Simulation summary

According to HSE06 on r2SCAN geometries, a Zn atom (bonded to 4 O at 1.90 to 2.12 Å) in low-density a-InGaZnO$_{4}$ model with ρ = 4.75 g·cm⁻³ (undefected host, quenched structure no. 8) (remark: such values missed their lab check; a learned potential made the glass) has a ⁶⁷Zn quadrupolar coupling constant C_Q of 19.3 MHz.